Simulation summary

At the r2SCAN level, a Ga atom (bonded to 5 O; 3.32 Å from the defect) at an O vacancy holding one H (charge +1; as H on metal; the missing O was bonded to 2 Ga and 2 Zn; nearest metals Ga at 2.2 Å, Zn at 2.4 Å, Ga at 2.4 Å, Zn at 2.6 Å and Ga at 3.5 Å) in a-Ga-Zn-O (cation ratio Ga:Zn = 2:1) (remark: such values missed their lab check; a learned potential made the glass) shows a ⁷¹Ga NMR quadrupolar coupling parameter C_Q of -12.1 MHz and an electric-field-gradient (EFG) asymmetry η of 0.89. At the r²SCAN+rVV10 level, an O vacancy near the interface of SiO2 on the ±c polar faces of 4H-SiC (3.1 Å into the amorphous SiO2 from interface 1, the Si face, (0001), of 4H-SiC against SiO2, total charge 0, reaction: Si-Si + NH3 → Si-NH2 + H-Si) (remark: one path at one site in one model; the bonds that change differ from those named; an end point may not be fully relaxed; the products have a lower arrangement; not checked against measurements) shows a reverse activation energy of 1.98 eV. At the r²SCAN on HSE06 geometries level, the complex formed by silicon incorporated on the aluminum sublattice and calcium incorporated on the aluminum sublattice in alpha-Al2O3 in No. 167 (charge +1, spin 1/2, about C1 symmetry, nucleus: Si with 6 O at 1.80 to 1.84 Å, part of the defect, 5.28 Å from the atom with the most spin) (remark: the isotropic part lacks core polarization) shows an isotropic HFCC of ²⁹Si of 0.50 MHz and an anisotropic ²⁹Si hyperfine constant b (A∥ = a + 2b) of -0.14 MHz. At the r²SCAN+rVV10 level, rhenium incorporated on the cadmium sublattice in wurtzite CdSe in No. 186 shows a Bader charge on Re for defect charge state q = +3 of 1.07 e, a Bader charge on Re for defect charge state q = +1 of 0.84 e and a Bader charge on Re for defect charge state q = 0 of 0.76 e.